At the r2SCAN on HSE06 geometries level, Feᵢ in α-quartz silica in P3₂21 (charge +1, spin 3/2, about C2 symmetry, nucleus: O with 2 Si at 1.64 to 1.65 Å and 1 Fe at 2.11 Å, 2.11 Å from the atom with the most spin, mean of 2 alike) (remark: in a test radical the isotropic part was over 25% off the all-electron value) shows an isotropic ¹⁷O hyperfine coupling a of -7.35 MHz and an axial ¹⁷O hyperfine coupling b (A∥ = a + 2b) of -1.19 MHz.

At the RPBE-D3//r2SCAN+rVV10 level, adsorption system of GeBr₄ on hydroxylated Al₂O₃(0001) (α phase), 15.3 bridging OH nm^-2 (molecular adsorbate, areal density 0.73 nm⁻²) (remark: not checked against measurements) shows an adsorption energy (negative if bound) of -0.60 eV.